DFT results

Formula	Symmetry	Functional	Result
In2ZnLi2O5	No. 8	DFT-r2SCAN	density 6.10 g/cm³; cohesive energy (E_coh) 4.22 eV/atom
CdBi2S4	No. 12	r2SCAN+rVV10	density 5.89 g/cm³; cohesive energy (E_coh) 3.18 eV/atom
InCdCu4	No. 216	DFT-r2SCAN	density 9.21 g/cm³; formation energy with respect to competing phases 0 meV per atom; cohesive energy (E_coh) 3.20 eV/atom; density of states at the Fermi level 0.39 per eV per atom
NiVB	No. 63	DFT-r2SCAN	density 7.04 g/cm³; formation energy with respect to competing phases 43 meV per atom; cohesive energy (E_coh) 5.75 eV/atom; density of states at the Fermi level 0.61 per eV per atom
Au8Mg	No. 12	DFT-r2SCAN	density 16.86 g/cm³; formation energy with respect to competing phases 25 meV per atom; density of states at the Fermi level 0.30 per eV per atom
Ca3Ag2Si4	P-62m	DFT-r2SCAN	density 3.81 g/cm³; formation energy with respect to competing phases 36 meV per atom; cohesive energy (E_coh) 3.87 eV/atom; density of states at the Fermi level 0.39 per eV per atom
Pb2KF5	No. 44	DFT-r2SCAN	density 5.74 g/cm³; formation energy with respect to competing phases 24 meV per atom; cohesive energy (E_coh) 3.97 eV/atom
Zr5Te4	I4/m	DFT-r2SCAN	density 7.01 g/cm³; formation energy with respect to competing phases -21 meV per atom; cohesive energy (E_coh) 5.13 eV/atom; density of states at the Fermi level 0.62 per eV per atom
K2Te2S	No. 9	DFT-r2SCAN	density 3.53 g/cm³; formation energy with respect to competing phases 28 meV per atom; cohesive energy (E_coh) 2.73 eV/atom
ZrMg2	No. 139	DFT-r2SCAN	density 3.47 g/cm³; formation energy with respect to competing phases 15 meV per atom; density of states at the Fermi level 0.34 per eV per atom
BSe	No. 160	r2SCAN+rVV10	density 4.58 g/cm³; formation energy with respect to competing phases 18 meV per atom; cohesive energy (E_coh) 4.71 eV/atom
Ac2PtAs	P4/mmm	DFT-r2SCAN	density 9.45 g/cm³; cohesive energy (E_coh) 5.30 eV/atom; density of states at the Fermi level 0.659 per eV per atom